First-principles data

Q: What does HISS give for Cu₅Pt₃ [No. 65]?
A: The density of states within about 0.4 eV of the Fermi energy is 0.318 states/eV per atom.

Task: estimate the HISS result for a (101̄0)-oriented Ta₂Zr surface [No. 194] (4.8 Å thick).
Answer: computed electronic band gap 0.00 eV

Q: What does rVV10 give for Te substituting for Ni in O1-NiO2 [P-3m1] (1 in 9) (remark: doubtful: the moment doesn't fit the electron count, so bands are partly filled on this k-mesh)?
A: The M_tot per cell is 1.215 Bohr magnetons and the largest single-site spin moment (m_max) is 0.138 Bohr magnetons.

Task: estimate the r²SCAN+D3(BJ)-ATM result for a N dopant on an O site (N_O) (next to 2 V and 1 W) in O₄VW [No. 109] (x_N = 4.17%).
Answer: density of states within about 0.4 eV of the Fermi energy 0.345 states/eV per atom

Q: What does MS0 give for HgGaSbTe [R3m]?
A: The computed electronic band gap is 0.00 eV.

Q: What does HSEsol give for a (010)-oriented BaF₈Mo₂ surface [No. 71] (12.5 Å thick) (remark: not the ground state)?
A: The magnetization M is 0.55 μB per atom.

Task: estimate the HISS+SOC result for a (100)-oriented Al₂Ta₃ surface [No. 127] (13.8 Å thick).
Answer: density of states within about 0.2 eV of the Fermi energy 0.387 states/eV per atom

Task: estimate the OFR2 result for Ge₆SSe₅ [No. 44].
Answer: density of states within about 0.4 eV of the Fermi energy 0.097 states/eV per atom

Q: What does DFT-PBEsol give for the (100) surface of MnFeAl [P4/nmm] (11.2 Å film)?
A: The computed electronic band gap is 0.00 eV.

Q: What does DFT-HSE06 give for Hg₂SSe₂Te₂Zn₃ [No. 8]?
A: The computed electronic band gap is 0.86 eV.

Task: estimate the PET-MAD-S 1.6 (machine-learned potential) result for the (110) surface of TiV2Mo [Fm-3m] (4.3 Å film).
Answer: surface energy γ 2.53 J m-2

Q: What does DFT-HSE06 give for a (112̄0)-oriented AuPd₃Sn₆ surface [No. 166] (8.8 Å thick) (remark: doubtful: it includes the strain energy of another functional's geometry)?
A: The surface energy γ is 0.71 J m-2.

Q: What does DFT-PBEsol give for Al₆FeY₂ [No. 225] (remark: doubtful)?
A: The magnetization M is 0.04 μB per atom.

Task: estimate the DFT-r2SCAN result for a (100)-oriented FeNi₂Pt surface [No. 119] (5.4 Å thick).
Answer: magnetization M 1.33 μB per atom

Q: What does r²SCAN+D3(BJ) give for AgKMgS₂ [No. 13]?
A: The computed largest energy gap near the Fermi level is 2.684 eV and the computed HOMO-LUMO gap is 2.684 eV.

Task: estimate the r²SCAN+rVV10 result for neutral Pt on the Au site (Pt_Au) in Au₄Pt₅ [No. 139] (27 atoms/cell) (remark: doubtful).
Answer: density of states within about 0.4 eV of the Fermi energy 0.965 states/eV per atom